Simulation summary

r2SCAN+rVV10 gives F2 O1(100) surface (Imm2) a surface energy of 0.06 J/m².

r²SCAN gives the (221) surface of NaInPb2 (P4/mmm) a surface energy of 0.37 J/m².

r²SCAN predicts that the (10-11) surface of Zr8Tc (R-3) has a surface energy of 1.62 J/m².

r2SCAN+rVV10 predicts that the (001) surface of Ba2SnO2S2 (I4/mmm) has a surface energy of 0.35 J/m².

r²SCAN gives B3 Mo8(100) surface (P4) a surface energy of 2.97 J/m².

r²SCAN gives Ag1 Ba1 P3(101) surface (P2₁2₁2₁) (remark: perhaps lowered by a distortion) a surface energy of 0.45 J/m².

r²SCAN predicts that Ge4 O24 Sr8 Ti1 Zr3(310) surface (Pm3̄m) has a surface energy of 1.50 J/m².

r²SCAN gives Al1 F6 Ga1(010) surface (C2/m) a surface energy of 0.91 J/m².

r²SCAN gives the (001) surface of SrGd2O4 (Pnma) a surface energy of 0.90 J/m².

r²SCAN predicts that the (10-11) surface of Cu2AuVSe4 (P31) has a surface energy of 0.44 J/m².

r²SCAN gives wolframite-type ScNbO₄(111) surface (P2/c) a surface energy of 1.27 J/m².

r2SCAN+rVV10 predicts that the (11-25) surface of In3W2Se7 (P-6) (remark: may be polar) has a surface energy of 0.70 J/m².

r²SCAN gives N3 Ti1 V2(011̄5) surface (R3̄m) a surface energy of 1.68 J/m².

r²SCAN gives Al3 Ta5(113) surface (P4̄m2) a surface energy of 2.40 J/m².

r²SCAN gives Co1 P1 Rh1(111) surface (F4̄3m) (spin-restricted) a surface energy of 1.83 J/m².

r2SCAN+rVV10 predicts that I6 In1 Nb3 Te2(0001) surface (P3m1) (remark: may be polar) has a surface energy of 0.09 J/m².

r2SCAN+rVV10 gives Li3 O12 Sr1 Ta4(100) surface (Im3̄) a surface energy of 1.50 J/m².

r²SCAN predicts that the (311) surface of BeCr2S4 (Fd-3m) (remark: may be polar) has a surface energy of 0.98 J/m².

r2SCAN+rVV10 gives the (102) surface of Ag2AuTaTe4 (P-42m) a surface energy of 0.54 J/m².

r2SCAN+rVV10 predicts that Cl2 O1 Sb1(021) surface (Fddd) (remark: may be polar) has a surface energy of 0.14 J/m².

r²SCAN predicts that Be3 Ca2 F1 N3(100) surface (Cmce) has a surface energy of 1.01 J/m².

r²SCAN predicts that Hf1 N6 Re2 W1(001) surface (Cmcm) (remark: may be polar) has a surface energy of 3.22 J/m².

r²SCAN gives the (10-14) surface of SrSi(BO3)2 (R-3) a surface energy of 0.65 J/m².

r²SCAN gives MgAgAs-type LuNiSb(111) surface (spin-restricted) (remark: may be polar) a surface energy of 1.70 J/m².